Calculated properties

orthorhombic CaTi$_2$In$_2$Ga$_2$ (#44) | HSE03 | density of states within about 0.4 eV of the Fermi level 0.630 states/eV per atom | highest zone-centre vibration of the computed cell 248.3 cm⁻¹ | energy of mixing from CaTi2Ga4 and CaTi2In4 in the I4/mmm structure 31.80 meV/atom
tetragonal Ca$_8$Sb$_5$Te (#82), Sn dopant on a Sb site (site 1 of 2), sublattice concentration 1/10 | LAK (remark: doubtful: the average over energy may be far from the value at the Fermi level itself, and can even change the other way) | density of states within about 0.4 eV of the Fermi level 0.343 states/eV per atom